Simulation summary

Compound, Space group, Case, Theory, Mean outward shift of the defect site's first shell of neighbours [Å], Largest shift of a host atom [Å]
Sc3Pd12Sn intermetallic, No. 123, "neutral vacancy on the Pd sublattice (site 5 of 5), 32-atom host supercell", r2SCAN meta-GGA, -0.036, 0.122
NbOBrI2, No. 12, "neutral vacancy on the Br sublattice, 30-atom host supercell", r2SCAN+rVV10, 0.488, 0.505
vanadium tungsten nitride VW5N6, No. 187, "neutral vacancy on the W sublattice (site 3 of 3), 48-atom host supercell", r2SCAN meta-GGA, 0.042, 0.145
BaAgBi intermetallic, No. 187, "neutral vacancy on the Bi sublattice, 24-atom host supercell", r2SCAN meta-GGA, -0.189, 0.189
sodium scandium chromium selenide Na2ScCrSe4, No. 10, "neutral vacancy on the Na sublattice (site 2 of 2), 32-atom host supercell", r2SCAN meta-GGA, -0.011, 0.104
La5As4Sb, Immm, "neutral As vacancy (site 2 of 2), 50-atom cell", r2SCAN meta-GGA, 0.118, 0.139
barium silver tin germanide Ba2Ag4SnGe3, No. 115, "neutral vacancy on the Ba sublattice, 30-atom host supercell", r2SCAN meta-GGA, -0.039, 0.118
ordered Zr0.25Ti0.75Pd3, No. 123, "neutral vacancy on the Pd sublattice (site 3 of 5), 32-atom host supercell", r2SCAN meta-GGA, -0.045, 0.077